DFT results

r2SCAN molecular dynamics gives the recoil ejection of HfF from the surface of hydroxylated monoclinic HfO2(001), with 7.6 bridging OH per nm², then modified (added HF: 5.7 per nm²) (kick along the outward normal to the group HfF as a whole, which has 5 Hf-O and 1 Hf-F bonds to the surface and whose Hf lies 1.93 Å below the highest atom, 1.06 nm² cell at 0 K, one trajectory after a recoil of 13.02 eV, the departing fragment being the kicked atoms with any ligands that hung on them, less any that have broken away) (remark: may be off, as the trajectory didn't conserve energy well) a kinetic energy of the departing fragment along the normal (at 14.8 fs) of 11.10 eV, a kinetic energy of the departing fragment along the normal (at 31.3 fs) of 8.41 eV, a kinetic energy of the departing fragment along the normal (at 50.8 fs) of 5.97 eV, a kinetic energy of the departing fragment along the normal (at 73.3 fs) of 3.79 eV, a kinetic energy of the departing fragment along the normal (at 103.3 fs) of 1.87 eV and a kinetic energy of the departing fragment along the normal (at 148.3 fs) of 0.98 eV.